{"formula": "reaction CH3NH2* → CH3* + NH2* on Si-terminated MnP-type RhSi(011) (axes b < a < c)", "xc": "r²SCAN+rVV10//rev-vdW-DF2", "remark": "not checked against measurements", "ΔrE for separately adsorbed species [eV]": -0.76}
{"formula": "tricarbonyl(2,3-dimethylbutadiene)ruthenium adsorbed on amorphous Si3N4 with 4.3 NH2 and 4.3 NH per nm²", "case": "molecular adsorbate, areal density 0.86 nm⁻²", "xc": "rev-vdW-DF2//r²SCAN+rVV10", "remark": "not checked against measurements; one small patch, and a learned potential made the glass; the surface is metastable, as it has a lower form", "E_slab+ads − E_slab − E_ads,free [eV]": -0.62}